Calculated properties

At the BEEF-vdW on rev-vdW-DF2 geometries level, an ordered monolayer of the carboxylic acid C8H8O2 (R-COOH → RCOO* + ½ H2, R = benzyl) on bare Au(111) (3.43 molecules per nm², 1 per cell) (remark: this kind of calculation missed its lab check; such changes were mostly too negative; without the herringbone reconstruction) shows a change in work function on coating of -0.45 eV.

At the harmonic transition-state theory on r2SCAN+rVV10//rev-vdW-DF2 level, the reaction Ni(CH3C(CH2)CH3)Cl* → NiCl* + CH3C(CH2)CH3* on Al-terminated NiAl(100) (remark: the same calculation in rev-vdW-DF2 missed its lab check on barriers; a bond is so stretched that an adsorbate may be little more than its pieces; the barrier may be too low, as DFT didn't follow the whole path) shows a log10 of the forward rate constant in s⁻¹ (200 °C) of 6.4, a log10 of the forward rate constant in s⁻¹ (300 °C) of 7.6 and a log10 of the forward rate constant in s⁻¹ (400 °C) of 8.4.

At the r2SCAN meta-GGA level, Se_Si at the 60° perfect dislocation in elemental silicon (Fd-3m) (Burgers vector 1/2⟨110⟩, line along ⟨110⟩, glide plane (111), core structure: glide set, with a 5/7 ring and its core atoms paired along the line, one defect per 15.4 Å of line) shows a distance from Se to its nearest atom (in the bulk, charge +1) of 2.54 Å, a Löwdin charge of Se (in the bulk, charge +1) of 0.04 e and a Hirshfeld moment of Se (in the bulk, charge +1) of 0.05 μB.

At the r2SCAN ΔSCF on r2SCAN+rVV10 geometries level, an O atom (bonded to C, and to Si and Ti of the surface; one of 2 alike) of intact adsorbed Mo(CO)6 on bare, unpassivated (001) surface of the C54 polymorph of TiSi2 (coverage 0.64 per nm²) (remark: not checked against measurements; the thin slab distorts; the surface is metastable, as it has a lower form; at best metastable, as a reacted form is lower) shows a core-level O 1s binding-energy shift (relative to O bonded to C in gaseous hexacarbonylmolybdenum, after adding the adsorbate-free surface's work function) of -4.33 eV, an initial-state part of the O 1s shift (relative to O bonded to C in gaseous hexacarbonylmolybdenum, after adding the adsorbate-free surface's work function) of -1.58 eV and a final-state (screening) part of the O 1s shift (relative to O bonded to C in gaseous hexacarbonylmolybdenum, after adding the adsorbate-free surface's work function) of -2.75 eV.

According to r2SCAN+rVV10, the removal of one surface atom as RuCl4(g) on clean Ru(10-10) surface after uptake of 17.4 Cl atoms/nm² (0.92 nm² cell) (remark: not checked against measurements; a rebuilt layer, which a real surface needn't reach; an upper bound; its electronic state is in doubt) has a removal energy (at the easiest site found, with any ligands taken from the surface) of 0.92 eV.

According to HISS, an As vacancy near the heterointerface of In0.5Ga0.5P grown pseudomorphically on GaAs(001) (2.1 Å into the GaAs from interface 1, at a site bonded to 4 Ga) (remark: one site in one model; a metastable level in HSE06; includes a wider rearrangement of the stack; the same calculation in HSE06 missed its lab check) has a transition level above valence band of GaAs (-1/-2) of 1.44 eV.

According to PBEsol ΔSCF on HSE06 geometries, a Ga atom (bonded to 4 O at 1.85 to 1.92 Å; 2.8 Å from the defect's centre; 1.2 Å into the amorphous In3GaZn2O8 from the interface) at an O vacancy with added H (charge +1; 0.8 Å into the amorphous In3GaZn2O8 from the interface) in a stack of all-amorphous Al2O3-on-In3GaZn2O8 stack (remark: atoms' shifts narrowly missed their lab check; one small model of the interface) has a core-level Ga 2p binding-energy shift (relative to the same atom without the defect) of 0.38 eV, an initial-state part of the Ga 2p shift (relative to the same atom without the defect) of 0.50 eV and a final-state (screening) part of the Ga 2p shift (relative to the same atom without the defect) of -0.12 eV.

At the HSE06 on r2SCAN geometries level, an O atom (bonded to 1 In and 2 Ga; to 2 In and 2 Ga without the defect; 3.12 Å from the defect) at interstitial H (charge +1; as a hydroxyl; nearest metals Ga at 2.3 Å, In at 2.7 Å, Ga at 3.1 Å, In at 3.3 Å and Ga at 3.3 Å) in amorphous indium gallium oxide with an atomic In:Ga ratio of 1:2 (remark: such values missed their lab check; a learned potential made the glass) shows a quadrupole coupling C_Q of ¹⁷O of 3.38 MHz.

At the r2SCAN meta-GGA level, antipolar orthorhombic (Pbca) HfO2 doped with 6.25 cat.% In, charge-compensated by oxygen vacancies on 1.56% of the O sites (clamped to the polar phase's (001) plane at 0% biaxial strain, in its own lowest orientation, one quasi-random Hf30In2O63 cell) (remark: not checked against measurements) shows a shortest edge of the pseudocubic cell of 5.040 Å, a middle edge of the pseudocubic cell of 5.057 Å and a longest edge of the pseudocubic cell of 5.248 Å.

At the r2SCAN+rVV10 level, cation-codoped polar orthorhombic ZrO2 containing La (12.5% of cation sites) and W (6.25% of cation sites) (stress-free, one quasi-random Zr26La4W2O64 cell, single domain, axis 1 the long one and 3 along the polarization as counted from fluorite) (remark: not checked against measurements) shows a piezoelectric constant d33 of -4.9 pm/V, a piezoelectric constant d31 of -5.7 pm/V, a piezoelectric constant d32 of -0.4 pm/V, a piezoelectric constant d15 of -3.4 pm/V, a piezoelectric constant d24 of 10.0 pm/V and a piezoelectric constant d33,f of a clamped film (along c) of -6.61 pm/V.

According to ωB97M-V//r2SCAN+rVV10 with a CCSD(T) cluster correction, the ligand transfer F* + CH3COOH → CH3COO* + HF, which hands CH3COO to a top Si atom (originally bonded to 3 O and 1 F) on low-cristobalite SiO2(101) with 4.9 F per nm² (1.63 nm² cell) (remark: r2SCAN+rVV10 missed its lab check on barriers) has an activation barrier (from the adsorbed state) of 1.14 eV, a transition-state energy (relative to the separated reactants) of 0.62 eV, a reverse barrier (from the adsorbed products) of 0.66 eV and an overall barrier (largest rise from any state to a later one, desorption included) of 1.14 eV.

According to r2SCAN meta-GGA, an In atom (bonded to 6 O; 3.72 Å from the defect) at an O vacancy holding one H (charge +1; as H on metal; the missing O was bonded to 2 In and 2 Ga; nearest metals Ga at 1.9 Å, In at 2.3 Å, Ga at 2.5 Å, In at 2.8 Å and Ga at 3.6 Å) in amorphous indium gallium zinc oxide with an atomic ratio of In:Ga:Zn = 2:3:1 (remark: not checked against measurements; a learned potential made the glass; without the cell's charged background, about 0.2 eV higher per unit of positive charge; with the core hole its sign may differ) has an initial-state In 1s binding-energy shift (relative to its element's mean in the defect-free film) of 0.26 eV and an initial-state In 1s binding-energy shift (relative to the same atom without the defect) of 0.16 eV.

At the r2SCAN-D4//ωB97X-D3(BJ) level, the pre-reaction complex of the gas-phase protonolysis Ta(N(CH3)2)5 + H2O2 → Ta(N(CH3)2)4(OOH) + HN(CH3)2 (singlet) (remark: not checked against measurements) shows an enthalpy at 298 K relative to the separated reactants of -45.4 kJ/mol.

According to r2SCAN+rVV10 on r2SCAN geometries, an extra Y atom in organosilicate glass (SiCOH) with one methyl group to each Si (mean over cells' lowest sites) (remark: not checked against measurements; the glass is a bond-switching model) has a transition level above valence band (+2/+1) of 1.08 eV and a transition level above valence band (+1/0) of 4.60 eV.

At the PBEsol ΔSCF on r2SCAN+rVV10 geometries level, an N atom (in C2H5N; bonded to 2 C, and to 2 Rh of the surface) of the adsorbed product of the step NMe2* → MeN=CH2* + H* (earlier: NMe2 is adsorbed alone) on Rh(111) (clean surface) (coverage 1.01 per nm²) (remark: its lab check passed, but had no case like this; the product may have lower forms) shows a core-level N 1s binding energy (from the Fermi level, calibrated to one measured line) of 398.52 eV.

At the r2SCAN with HSE06 band edges level, Mn on Ba's site in rhombohedral BaTiO3 (R3m) (in the growth that favours it most, with chemical potentials relative to the elements of -1.58 eV for Mn and -4.31 eV for Ba) (remark: not checked against measurements) shows a formation energy with Fermi level at valence band top (charge +5) of -3.58 eV, a formation energy with Fermi level at valence band top (charge +4) of -3.88 eV, a formation energy with Fermi level at valence band top (charge +2) of -1.90 eV, a formation energy with Fermi level at valence band top (charge +1) of -1.10 eV and a formation energy with Fermi level in mid gap of 0.88 eV.

According to ωB97X-D3(BJ), gaseous SeH(hmds) (name: (bis(trimethylsilyl)amido)hydridoselenium) has a zero-point energy of 6.500 eV.

According to transition-state theory on HSE06//r2SCAN+rVV10, one Al adatom on the H-saturated 4H-SiC(0001) surface, a single H on each topmost Si atom (remark: the same calculation in r2SCAN+rVV10 missed its lab check on barriers; the prefactor is assumed, and may be tenfold off; only a scale, as the barrier is under 3 kT) has a rate per path of hopping in the easiest direction (25 °C) of 4.4e+12 s⁻¹, a rate per path of hopping in the easiest direction (100 °C) of 5.9e+12 s⁻¹, a rate per path of hopping in the easiest direction (250 °C) of 8.9e+12 s⁻¹ and a rate per path of hopping in the easiest direction (400 °C) of 1.2e+13 s⁻¹.

According to BEEF-vdW on rev-vdW-DF2 geometries, an ordered monolayer of the thiol C11H24S (R-SH → RS* + ½ H2, R = undecyl) on unmodified aluminum (111) (3.63 molecules per nm², 1 per cell) (remark: not checked against measurements) has a work function of the uncoated surface of 4.28 eV.

According to RPBE on rescaled rev-vdW-DF2 geometries, Ta in place of one Ni atom 2.0 Å below the ferromagnetic Ni(111) surface (remark: the same calculation in rev-vdW-DF2 missed its lab check on pure metals) has a substitution energy (Ta taken from solid Ta, Ni returned to ferromagnetic solid Ni) of -1.16 eV and a segregation energy (from the like site 4.0 Å deep, negative if this site is favored) of -0.28 eV.

At the level of a mean-field microkinetic model on RPBE//rev-vdW-DF2 (worse than guessing on published processes), thermal ALD of Mo on Mo(321) from Mo(C6H6)2, then H2O (doses: 10 Pa for 2 s then 100 Pa for 10 s, with 5 s purges) (remark: this model missed its lab check; every site acts as a step edge in the model; the precursor already loosens a ligand as it lands; the model has no sink for the precursor's carbon, so any that stays limits growth; saturation is unsure, as dense layers rebuild the surface; unlimited, CVD-like growth from an endless supply of gas, with solid Mo2C favoured) shows a net Mo growth per cycle (400 °C) of 120 atoms/nm².

At the TASK on r2SCAN geometries level, GaSb:Se (F-43m, N_Se = 5.5×10²⁰ cm⁻³, 3.12% of Sb sites) (periodic array of neutral dopants, at the undoped r2SCAN+rVV10 lattice, no spin-orbit coupling) (remark: the same calculation in HSE06 missed its lab check; the sampled k-points may miss some valleys) shows a rise of the absorption edge (undoped host with as many electrons in jellium) of 0.597 eV, an optical effective mass (undoped host with as many electrons in jellium) of 0.175 m_e and a unscreened plasma energy (undoped host with as many electrons in jellium) of 2.08 eV.

According to LAK ΔSCF on r2SCAN geometries, a Ga atom (neighbours O at 1.86, 1.87, 1.90 and 1.99 Å; nearest metal Zn at 3.14 Å) in amorphous indium gallium zinc oxide with an atomic ratio of In:Ga:Zn = 3:1:1 (defect-free, quenched sample 8) (remark: not checked against measurements; a learned potential made the glass) has a core-level Ga 2p binding-energy shift (relative to its element's mean in the defect-free film) of 0.02 eV.

According to r2SCAN meta-GGA, a Ga atom (with a share of the trapped electrons; neighbours O at 1.86, 1.92 and 2.02 Å; nearest metal In at 2.68 Å; 2.37 Å from the defect) at interstitial H (charge -1; as a hydroxyl; nearest metals Ga at 2.3 Å, Ga at 2.4 Å, In at 2.8 Å, In at 3.0 Å and In at 3.1 Å) in amorphous indium gallium oxide with an atomic In:Ga ratio of 3:1 (remark: such values missed their lab check; a learned potential made the glass; it may ionize in a larger cell; metals trap two of the electrons, and in HSE06 such forms are almost never as stable as charge +1) has a quadrupole coupling C_Q of ⁷¹Ga of -16.7 MHz and a field-gradient asymmetry η of 0.61.